| crystal | case | functional | remark | result |
|---|---|---|---|---|
| a-InGaZnO₄ functionalized with OH at 6.9 groups/nm² | surface In atom (bonded to 4 O, and to Cl of the adsorbate; 1.4 Å below the adsorbate-free surface's top heavy atom) beside intact adsorbed Si2Cl6, surface concentration Γ = 0.86 nm⁻² | r2SCAN+rVV10 | one small patch, and a learned potential made the glass; the surface is metastable, as it has a lower form; at best metastable, as a reacted form is lower; a bond of the surface opens | length of the shortest indium–oxygen bond 2.00 Å; maximum bond distance r_max(In–O) 2.15 Å; d(In–Cl_ads) 2.79 Å |
| clean bixbyite In₂O₃(111) surface | surface In atom (bonded to 6 O; 0.8 Å below the surface's top heavy atom) | r2SCAN+rVV10 | - | length of the shortest indium–oxygen bond 2.15 Å; maximum bond distance r_max(In–O) 2.26 Å |